First-principles data

We ran BLYP on the Ag_Na defect in Na₂LiAu₃ (#194) (1 out of 12) and found that its density of states within about 0.4 eV of the Fermi energy is 0.251 states/eV per atom.

When the As_P defect in W₃P (#5) (1 out of 8) is calculated with HSE06 hybrid DFT, the density of states within about 0.4 eV of the Fermi energy is 0.484 states/eV per atom.

We ran DFT-LDA on the Ga_Zn defect in La₂ZnN₂ (#139) (1 out of 5) and found that its density of states within about 0.4 eV of the Fermi energy is 0.245 states/eV per atom.

When the Ni_In defect in CuAl2-type AgIn₂ (1 out of 16) is calculated with MS0, the density of states within about 0.4 eV of the Fermi energy is 0.390 states/eV per atom.

When a neutral Ru-on-Si antisite (site 1 of 2) in RuCoNi2Si8 (I4/mmm) (24-atom cell) is calculated with mBEEF, the density of states within about 0.4 eV of the Fermi energy is 0.289 states/eV per atom.

We ran HSE06 hybrid DFT on the Cu_Ru defect in SrRu₂SiP (#107) (1 out of 10) and found that its density of states within about 0.4 eV of the Fermi energy is 0.249 states/eV per atom.

When the W_Zr defect (site 2 of 2) in Hf₄Zr₃N₈ (#12) (1 out of 6) is calculated with r²SCAN+D3(BJ), the density of states within about 0.4 eV of the Fermi energy is 0.237 states/eV per atom.

When Hf₂CoNiSi₂ (#160) is calculated with HSE06 hybrid DFT (remark: doubtful: the run may have ended in a false, metastable or unconverged electronic or spin state), the density of states within about 0.4 eV of the Fermi energy is 0.272 states/eV per atom, the degree of spin polarisation around EF is -85.85 % and the highest spin magnetic moment among all atomic sites is 1.358 μ_B.

We ran DFT-LDA on a neutral Mg vacancy (site 2 of 3) in Mg5Zn (P4/mmm) (54-atom cell) and found that its density of states within about 0.4 eV of the Fermi energy is 0.394 states/eV per atom.

When the C_N defect (site 4 of 4) in Ta₃W₄N₇ (#187) (4.76% C doping) is calculated with r2SCAN meta-GGA, the density of states within about 0.4 eV of the Fermi energy is 0.384 states/eV per atom.

When Ti₂Pt₃Zn (#12) is calculated with DFT-LDA, the density of states within about 0.4 eV of the Fermi energy is 0.727 states/eV per atom and the highest spin magnetic moment among all atomic sites is 0.001 μ_B.

We ran DFT (PBEsol) on a neutral Cu vacancy (site 2 of 5) in SrZrCu10 (Pmmm) (24-atom cell) and found that its density of states within about 0.4 eV of the Fermi energy is 0.551 states/eV per atom.

We ran HSE12s on the Zn_Au defect in BaAu (#62) (1 out of 16) and found that its density of states within about 0.4 eV of the Fermi energy is 0.594 states/eV per atom.

When the v_Te[0] defect (site 2 of 2) in Y₈SiBi₃Te₄ (#166) (32-atom host supercell) is calculated with r2SCAN meta-GGA, the density of states within about 0.4 eV of the Fermi energy is 0.385 states/eV per atom.

When Pd₈Zn₃ (#12) is calculated with DFT (PBEsol), the density of states within about 0.4 eV of the Fermi energy is 0.783 states/eV per atom.

When the Va_W[0] defect (next to 6 Te) in W₂V₂S₅Te₃ (#156) (36-atom host supercell) is calculated with r²SCAN+rVV10, the density of states within about 0.4 eV of the Fermi energy is 0.359 states/eV per atom, the degree of spin polarisation around EF is 7.10 %, the net spin magnetisation per cell is 6.128 μ_B and the highest spin magnetic moment among all atomic sites is 1.221 μ_B.